First-principles data

crystal  symmetry  theory  remark  energy of mixing from Cu2ZnIn2S5 and Cu2ZnIn2Se5 in the Cm structure [meV/atom]
Cu2 In2 S1 Se4 Zn1  #8  PBEsol+D3(BJ)  doubtful: it includes the strain energy of another functional's geometry  -0.550